Simulation summary

We ran r2SCAN+rVV10 on zinc blende Al0.67Sc0.33N doped with 4.17% Gd on the cation sites (zero pressure, one Al30Sc16Gd2N48 SQS) and found that its average effective coordination number of Al is 4.0, its mean interatomic distance from Al to its bonded neighbors is 1.916 Å, its average effective coordination number of Sc is 4.0, its mean interatomic distance from Sc to its bonded neighbors is 2.077 Å, its average effective coordination number of Gd is 4.0 and its mean interatomic distance from Gd to its bonded neighbors is 2.224 Å.